Task: estimate the r²SCAN result for Cu4PdSn (C2).
Answer: density of states N(E) averaged over approximately EF ± 0.2 eV 0.303 states/eV per atom

Task: estimate the SCAN+rVV10 result for FePtRh (P4/nmm).
Answer: magnetic moment per atom 1.18 μB/atom